## RhCu4Al5 (space group C2/m)
r²SCAN+rVV10 results
atomic volume: 13.8 Å^3/atom

## Sr2HfIrO6 (space group C2/m), at 10 GPa
vdW-DF2 results
atomic volume: 13.1 Å^3/atom

## carbon ditelluride (space group Pbcn), at 1 GPa
PET-OMat-S+D3(BJ) (machine-learned potential) results
lowest Γ-point phonon frequency excluding acoustic modes (imaginary reported as negative): 20.18 cm^-1

## Zr3TaC4 (space group Pm-3m)
PET-MAD-S 1.6 (machine-learned potential) results
polycrystalline longitudinal elastic wave velocity vl: 7.170 km/s
transverse elastic wave velocity in the polycrystal: 4.345 km/s
Debye characteristic temperature from elastic data: 615.4 K